{"formula": "orthorhombic Ru₃CoMn₂Ca₃As₆", "sg": "F222", "xc": "r2SCAN", "remark": "doubtful", "DOS within ~0.4 eV of E_F [states/eV per atom]": 0.474, "spin polarization ratio near the Fermi energy [%]": -0.51, "max. atomic spin moment m_s [Bohr magnetons]": 3.001}
{"formula": "trigonal Pt₃NbS₃Se₅", "sg": "P3m1", "case": "+0.75% axial strain in the [0001] direction", "xc": "HSE06+D3(BJ)", "DOS within ~0.4 eV of E_F [states/eV per atom]": 0.229}
{"formula": "MgHg2Hf3Ti3Ag3", "sg": "Cmm2", "case": "-0.5% uniaxial strain along [010]", "xc": "optPBE-vdW", "DOS within ~0.4 eV of E_F [states/eV per atom]": 0.674}
{"formula": "monoclinic Fe₃MoB₄", "sg": "Cm", "xc": "PBEsol", "DOS within ~0.4 eV of E_F [states/eV per atom]": 0.767, "spin polarization ratio near the Fermi energy [%]": -26.50, "max. atomic spin moment m_s [Bohr magnetons]": 1.492, "energy per atom referenced to the Pm atomic arrangement [meV per atom]": 34.09}
{"formula": "orthorhombic Sn₆S₂SeTe₃", "sg": "Pmmm", "xc": "r2SCAN", "DOS within ~0.4 eV of E_F [states/eV per atom]": 0.097}
{"formula": "trigonal B₂NP", "sg": "P3m1", "xc": "r²SCAN+rVV10", "DOS within ~0.4 eV of E_F [states/eV per atom]": 0.171}
{"formula": "trigonal Mo₂VSi₃C₆", "sg": "P3m1", "case": "+1% axial strain in the [1-100] direction", "xc": "r2SCAN", "DOS within ~0.4 eV of E_F [states/eV per atom]": 0.299, "strain energy [meV per atom]": 1.051, "uniaxial stress (tension positive) [GPa]": 3.058}
{"formula": "monoclinic La₆SbBi₅", "sg": "C2/m", "case": "+0.75% axial strain in the [100] direction", "xc": "PBEsol", "DOS within ~0.4 eV of E_F [states/eV per atom]": 0.213, "strain energy [meV per atom]": 0.322, "uniaxial stress (tension positive) [GPa]": 0.409}
{"formula": "monoclinic Nb₂TaHfS₈", "sg": "C2/m", "case": "+3% (100) biaxial strain", "xc": "r2SCAN", "DOS within ~0.4 eV of E_F [states/eV per atom]": 0.419}
{"formula": "triclinic Al₂Cu₂ZnTe₆", "sg": "P1", "xc": "HSE06", "DOS within ~0.4 eV of E_F [states/eV per atom]": 0.369}
{"formula": "orthorhombic GaZnPdIr₂FeTi₂", "sg": "I2₁2₁2₁", "case": "ε = +2.4% along [100], all other strain components zero", "xc": "PBEsol", "DOS within ~0.4 eV of E_F [states/eV per atom]": 0.396, "spin polarization ratio near the Fermi energy [%]": 11.51, "max. atomic spin moment m_s [Bohr magnetons]": 0.478, "strain energy [meV per atom]": 7.804, "uniaxial stress (tension positive) [GPa]": 7.183}
{"formula": "cubic yttrium dodecaboride (YB₁₂)", "sg": "Fm-3m", "xc": "SCAN", "DOS within ~0.4 eV of E_F [states/eV per atom]": 0.073}
{"formula": "rhombohedral AgNi₂Co₃Sb₆", "sg": "R-3", "xc": "r²SCAN+rVV10", "DOS within ~0.4 eV of E_F [states/eV per atom]": 0.584}
{"formula": "Pt3AuSn8", "sg": "R-3", "case": "at 6 GPa", "xc": "PBEsol", "DOS within ~0.4 eV of E_F [states/eV per atom]": 0.478}
{"formula": "trigonal TiHf₃C₂S₂", "sg": "P-3m1", "case": "-1.2% (0001) biaxial strain", "xc": "OFR2", "remark": "doubtful: the average over energy may be far from the value at the Fermi level itself, and can even change the other way", "DOS within ~0.4 eV of E_F [states/eV per atom]": 0.215}
{"formula": "TaWSSe3", "sg": "P-3m1", "xc": "rev-vdW-DF2", "DOS within ~0.4 eV of E_F [states/eV per atom]": 0.334}